First-principles data

| compound | space group | case | method | remark | result |
|---|---|---|---|---|---|
| LaCuZn2Al | Imm2 | - | DFT-PBEsol | - | compression modulus 84 GPa |
| ScAgSSe | R3m | - | DFT-PBEsol | - | directionally averaged hole effective mass (harmonic mean) 0.360 m_0; shear modulus (VRH average) 20.55 GPa; Hill-averaged Young's modulus 56.37 GPa; elastic tensor component C11 99.85 GPa; elastic tensor component C12 44.90 GPa |
| TaTi2Mo9 | Immm | - | r2SCAN+SOC | - | ΔE_f -0.12 eV per atom |
| InGa4Al3P8 | R3m | - | DFT-r2SCAN | - | lowest q = 0 optical phonon frequency ν_opt (minus sign if imaginary) 39.56 cm^-1; orientation-averaged phonon thermal conductivity at room temperature 35.37 W/(m K); κ_L (⊥ c, 300 K) 44.27 W/(m K); c-axis lattice thermal conductivity at room temperature 17.56 W/(m K); κ_l,avg (300 K, no isotope scattering) 36.35 W/(m K) |
| InHgF3 | Pm-3m | - | GW (G₀W₀@r2SCAN) | - | calculated energy gap 3.57 eV |
| thallium(I) orthoborate | P6_3/m | - | DFT-r2SCAN | - | lowest q = 0 optical phonon frequency ν_opt (minus sign if imaginary) 20.95 cm^-1; average electronic part of the relative permittivity 5.449; orientationally averaged refractive index in the long-wavelength limit 2.334 |
| MAX-phase Ta2GaC | - | ε = +2.4% along [1-100], all other strain components zero | r2SCAN+SOC | - | mean density of states in a window of roughly ±0.2 eV centred on E_F 0.406 states/eV per atom; strain energy 8.501 meV per atom; uniaxial tensile stress (negative in compression) 7.666 GPa |
| Cu2TlAlOSe3 | P1 | - | r2SCAN+D3(BJ)-ATM | - | ΔE_f -0.65 eV per atom |
| Zr2Zn3Ga | Pmm2 | - | MACE-MPA-0 (machine-learned potential) | without LO-TO splitting | highest Γ-point phonon frequency 242 cm^-1 |
| BaSrCa2O4 | P4/mmm | - | DFT-PBEsol | - | compression modulus 95 GPa |
| wurtzite indium(III) phosphide | P6_3mc | (10-10) plane strained biaxially by -4.5%, remaining dimensions unchanged | PET-OMAD-S (machine-learned potential) | - | strain energy 53.53 meV per atom; mean in-plane normal stress in the tension-positive convention -8.274 GPa |
| Mg2HgZnSe4 | P-4m2 | - | DFT-PBEsol | - | conduction-band effective mass 0.11 m_0 |
| Pb5S2Se3 | I4/mmm | - | vdW-DF2 | - | V/N 31.5 A^3/atom |
| InAl3P4 | Amm2 | pressurized to 3 GPa | DFT-PBEsol | - | V/N 20.9 A^3/atom |
| YZnGa | P6_3mc | pressurized to 12 GPa | DFT (LDA) | - | V/N 16.8 A^3/atom |
| Cu2HgSiSe4 | I-42m | biaxial ε_∥ = -4.5%, (001) plane | PET-OMAD-S (machine-learned potential) | - | lowest q = 0 optical phonon frequency ν_opt (minus sign if imaginary) 29.09 cm^-1 |
| Ta2WSi6 | C222 | - | rev-vdW-DF2 | - | calculated energy gap 0.00 eV |
| YScZn4 | C2/m | on the lattice of YScAg4 | DFT-r2SCAN | - | mean density of states in a window of roughly ±0.2 eV centred on E_F 0.662 states/eV per atom |
| LiAgCdSiSe3Te | P1 | - | DFT-r2SCAN | - | conduction-band effective mass 0.18 m_0 |
| TiCoCuAl | Pmmm | - | OFR2 | - | V/N 12.7 A^3/atom |
| HfV2Al4 | I4/mmm | - | DFT-HSE06 | without LO-TO splitting | highest Γ-point phonon frequency 418 cm^-1 |
| ZrTa2C2 | Immm | - | DFT-r2SCAN | without LO-TO splitting | highest Γ-point phonon frequency 646 cm^-1 |
| Ga2Al3P4As | Imm2 | biaxial ε_∥ = +2.4%, (010) plane | r2SCAN+D4 | - | lowest q = 0 optical phonon frequency ν_opt (minus sign if imaginary) 80.73 cm^-1; average electronic part of the relative permittivity 8.403; orientationally averaged refractive index in the long-wavelength limit 2.899 |
| PtNi4 | I4/m | - | EAM (force field) | - | V/N 11.3 A^3/atom |